r²SCAN molecular dynamics run on β-Si3N4(0001), bare and reconstructed, one impact of a neutral 50 eV Ar atom, θ = 30°, impact parameters 0.99 Å to N at 1.7 Å below the top and 1.98 Å to Si at 1.9 Å below the top, T = 0 K, depth z positive into the slab from the highest host atom, z < 0 above it (remark: one trajectory, not a mean) finished: depth of the projectile at t = 29.4 fs = 1.14 Å, depth of the projectile at t = 30.5 fs = 1.20 Å, depth of the projectile at t = 63.5 fs = 1.69 Å, depth of the projectile at t = 130.8 fs = 0.77 Å, depth of the projectile at t = 176.8 fs = -0.99 Å, depth of the projectile at t = 215.7 fs = -2.84 Å
r²SCAN molecular dynamics run on Si(111), with one H on each top Si atom, after 5.2 exchanges per nm² of H for F, one impact of a neutral 50 eV Ar atom, incident along the normal, aimed at a point 0.1 Å from the highest Si atom, on a line that passes 0.10 Å from H 1.5 Å above the top and 0.10 Å from Si at the top, slab at 0 K, depths below the host's highest atom, negative above it (remark: one trajectory, not a mean) finished: depth of the projectile at t = 23.8 fs = -1.22 Å, depth of the projectile at t = 31.4 fs = -0.61 Å, depth of the projectile at t = 107 fs = 1.12 Å, depth of the projectile at t = 224 fs = 0.54 Å, depth of the projectile at t = 290 fs = -1.24 Å, depth of the projectile at t = 345.5 fs = -3.08 Å
r²SCAN molecular dynamics run on hydroxylated alpha-Al2O3(0001) (15.3 bridging OH/nm²), one impact of a neutral 50 eV Ar atom, normal incidence, impact parameter 1.44 Å to H (0.8 Å above the top) and 0.95 Å to O (at the top), slab at 0 K, depths below the host's highest atom, negative above it (remark: one trajectory, not a mean) finished: depth of the projectile at t = 0.8 fs = -3.42 Å, depth of the projectile at t = 5 fs = -2.77 Å, depth of the projectile at t = 9.2 fs = -2.12 Å, depth of the projectile at t = 13.4 fs = -1.49 Å, depth of the projectile at t = 17.8 fs = -0.89 Å, depth of the projectile at t = 18.7 fs = -0.78 Å
r²SCAN molecular dynamics run on α-SiO2(0001) (quartz) with 9.7 geminal Si–OH per nm², one impact of a neutral 25 eV Ar atom, 0° incidence (along the surface normal), flight line 1.53 Å from O at the top and 1.77 Å from H 0.1 Å beneath the top, slab temperature 0 K, depth = distance below the highest host atom, negative if above (remark: one trajectory, not a mean) finished: depth of the projectile at t = 33.9 fs = 0.18 Å, depth of the projectile at t = 46.9 fs = 0.65 Å, depth of the projectile at t = 106 fs = 0.80 Å, depth of the projectile at t = 163.2 fs = -0.10 Å, depth of the projectile at t = 212.1 fs = -1.30 Å, depth of the projectile at t = 248.9 fs = -2.51 Å